mercury(I) chloride (space group P21/c, No. 14) was studied in r²SCAN+rVV10, where its density equals 7.47 g/cm³ and its cohesive energy equals 1.74 eV/atom. In the lab, Hg2Cl2 (I4/mmm) shows a cohesive energy of 631.21 kJ/mol, or 1.6355 eV per atom (enthalpy of atomisation at 298 K). In the lab, Hg2Cl2 (calomel, tetragonal, I4/mmm) shows a density of 7.15 g/cm³.